First-principles data

DFT-r2SCAN gives Cd2GeSiP4 [I-4] an elastic constant C11 of 120 GPa, an elastic constant C12 of 56.1 GPa, an elastic constant C13 of 62.4 GPa, an elastic constant C33 of 104 GPa, an elastic constant C44 of 54.9 GPa and an elastic constant C66 of 51.8 GPa. DFT-r2SCAN gives wurtzite MgO [P6_3mc] an elastic constant C11 of 204 GPa, an elastic constant C12 of 104 GPa, an elastic constant C13 of 99.1 GPa, an elastic constant C33 of 122 GPa and an elastic constant C44 of 65.1 GPa. DFT-r2SCAN gives Y2PtCu [Pmc2_1] an elastic constant C44 of 28.5 GPa, an elastic constant C55 of 35.2 GPa and an elastic constant C66 of 37.7 GPa. DFT-r2SCAN predicts that CaRhIrO6 [P-31c] has an elastic constant C11 of 231 GPa, an elastic constant C12 of 123 GPa, an elastic constant C13 of 73.6 GPa, an elastic constant C33 of 104 GPa, an elastic constant C44 of 48.0 GPa and an elastic constant C15 of 9.0 GPa.